We ran r2SCAN on potassium at an interstitial site in rutile germanium dioxide (P42/mnm) (in the lowest form on its migration path) (remark: not checked against measurements) and found that its lowest principal value of the force dipole tensor at defect charge q = +1, Fermi level at the top of the valence band (positive when it dilates the crystal) is 13.9 eV, its intermediate principal double-force moment of the defect (elastic dipole, positive = expansive), charge +1, Fermi level at the top of the valence band is 44.5 eV and its largest principal elastic dipole component, q = +1, Fermi level referenced to and set at the VBM (positive sign for lattice dilation) is 44.5 eV.